Calculated properties

AuInS2 (Ibam, orthorhombic) was studied in r2SCAN+rVV10, where its 5d-projected electron count per Au site in the occupied bands equals 9.6, its DOS-weighted average of E − E_VBM over occupied Au 5d states equals -3.05 eV, its 5s-projected electron count per In site in the occupied bands equals 1.0, its DOS-weighted average of E − E_VBM over occupied In 5s states equals -6.52 eV, its 5p-projected electron count per In site in the occupied bands equals 1.5 and its 3p-projected electron count per S site in the occupied bands equals 4.6.